Simulation summary

| crystal | case | theory | average lateral stress at the peak of the normal stress, tension taken as positive [GPa] | shear stress on the boundary plane at the peak normal stress [GPa] |
|---|---|---|---|---|
| W in place of Cu at a Σ5 symmetric tilt grain boundary in FCC Cu (boundary plane (210), tilt axis [001]) | 1 W per 0.14 nm² of GB, tension ⊥ GB, 0 K, fixed lateral cell, 30-site bicrystal, min. lateral size 3.6 Å, GB–GB distance 12 Å | DFT-r2SCAN | 17.1 | 0.0 |